Simulation summary

## a-In–Ga–Zn–O with cation ratio In:Ga:Zn = 1:1:2, O atom (bonded to 2 In and 2 Zn; 3.68 Å from the defect) at an O vacancy holding two H (charge +2; as one H on metal and a hydroxyl; the missing O was bonded to 1 Ga and 2 Zn; nearest metals Ga at 1.9 Å, Zn at 2.0 Å, Zn at 2.5 Å, Ga at 3.3 Å and Zn at 3.4 Å)
DFT (r2SCAN) results
remark: not checked against measurements; a learned potential made the glass; without the cell's charged background, about 0.2 eV higher per unit of positive charge; with the core hole its sign may differ
initial-state O 1s core-level binding energy shift relative to the O average in the defect-free film: 0.14 eV
initial-state O 1s core-level shift (CLS) from the same atom's binding energy in the pristine structure: 0.29 eV

## a-In–Ga–Zn–O with cation ratio In:Ga:Zn = 2:3:1, O atom (bonded to 2 In and 1 Zn; 2.80 Å from the defect) at interstitial H (charge -1; as H on metal; nearest metals Ga at 1.7 Å, Zn at 1.8 Å, Ga at 2.7 Å, Ga at 3.1 Å and In at 3.2 Å)
DFT (r2SCAN) results
remark: not checked against measurements; a learned potential made the glass; usually not the lowest form at this charge; without the cell's charged background, about 0.2 eV higher per unit of positive charge; with the core hole its sign may differ
initial-state O 1s core-level binding energy shift relative to the O average in the defect-free film: -0.75 eV
initial-state O 1s core-level shift (CLS) from the same atom's binding energy in the pristine structure: -0.18 eV

## a-Ga-Zn-O (cation ratio Ga:Zn = 1:2), O atom (bonded to 1 Ga and 3 Zn; 3.86 Å from the defect) at interstitial H (charge +1; as a hydroxyl; nearest metals Zn at 2.5 Å, Ga at 2.5 Å, Zn at 2.6 Å, Zn at 2.9 Å and Zn at 3.1 Å)
DFT (r2SCAN) results
remark: not checked against measurements; a learned potential made the glass; without the cell's charged background, about 0.2 eV higher per unit of positive charge; with the core hole its sign may differ
initial-state O 1s core-level binding energy shift relative to the O average in the defect-free film: 0.07 eV
initial-state O 1s core-level shift (CLS) from the same atom's binding energy in the pristine structure: 0.02 eV

## a-In–Ga–Zn–O with cation ratio In:Ga:Zn = 1:4:1, O atom (bonded to 1 In, 1 Ga and 2 Zn; 3.49 Å from the defect) at an O vacancy (charge 0; the missing O was bonded to 2 Ga; nearest metals Ga at 1.7 Å, Ga at 1.7 Å, Zn at 2.7 Å, Ga at 2.9 Å and Zn at 3.1 Å)
DFT (r2SCAN) results
remark: not checked against measurements; a learned potential made the glass; with the core hole its sign may differ
initial-state O 1s core-level binding energy shift relative to the O average in the defect-free film: -0.34 eV
initial-state O 1s core-level shift (CLS) from the same atom's binding energy in the pristine structure: 0.14 eV